First-principles data

Task: estimate the r²SCAN result for a (100)-cut slab of CaScSe2 (approximately 8 Å thick, {110} in cubic notation, with barium replacing the outermost calcium).
Answer: E_vac − EF 2.17 eV

Task: estimate the DFT-LDA result for the (001) surface of NaReF6 in Fm-3m (12.6 Å film) (remark: doubtful).
Answer: E_vac − EF 6.00 eV

Task: estimate the GGA-PBEsol result for the (100) surface of tetragonal V5W2Cr in I4/mmm (d_slab = 4.2 Å).
Answer: E_vac − EF 4.75 eV

Task: estimate the r²SCAN result for a (11-20) film of InGa4Bi (about 7 Å thick).
Answer: E_vac − EF 4.09 eV

Task: estimate the r²SCAN result for the (110) surface of tetragonal Sr2Ca in I4/mmm (d_slab = 8.7 Å).
Answer: E_vac − EF 2.57 eV

Task: estimate the r2SCAN+SOC result for the (111) surface of cubic Sc2Ir6B in Fm-3m (d_slab = 9.2 Å).
Answer: E_vac − EF 5.12 eV

Q: What does DFT-LDA give for the (11-20) surface of rhombohedral Ca4Ag2InGa in R-3m (d_slab = 7.8 Å)?
A: The E_vac − EF is 2.89 eV.

Q: What does SG4 give for a (10-10)-cut slab of Y6GaAs2 (film thickness ~14 Å, plane indexed on the ordered lattice, La replacing the outermost Y atoms)?
A: The E_vac − EF is 2.66 eV.

Q: What does MS1 give for a (100) film of CrRh3 (about 8 Å thick, with Pt for the outermost Cr)?
A: The E_vac − EF is 5.16 eV.

Q: What does GGA-PBEsol give for the (100) surface of tetragonal Zr2TaGe2 in P4/mbm (d_slab = 10.4 Å)?
A: The E_vac − EF is 3.87 eV.

Q: What does SG4 give for the (010) surface of HfSb2 in Pnnm (11.2 Å film)?
A: The E_vac − EF is 4.68 eV.

Task: estimate the r2SCAN+D3(BJ)-ATM result for the (010) surface of monoclinic ScPdAu4 in C2/m (d_slab = 12.9 Å).
Answer: E_vac − EF 4.79 eV

Q: What does GGA-PBEsol give for the (001) surface of monoclinic Rb2TcBr2I4 in C2/m (d_slab = 18.9 Å) (remark: doubtful: a label or description may not fit the structure that was computed)?
A: The E_vac − EF is 5.12 eV.

Task: estimate the GGA-PBEsol result for the (010) surface of monoclinic V2IrTe6 in C2/m (d_slab = 5.9 Å).
Answer: E_vac − EF 4.92 eV

Task: estimate the r2SCAN+SOC result for the (010) surface of monoclinic Sr2PdAg in P21/m (d_slab = 6.9 Å).
Answer: E_vac − EF 2.85 eV

Task: estimate the r²SCAN result for a (110)-cut slab of V2Mo (≈11-Å-thick layer).
Answer: E_vac − EF 4.76 eV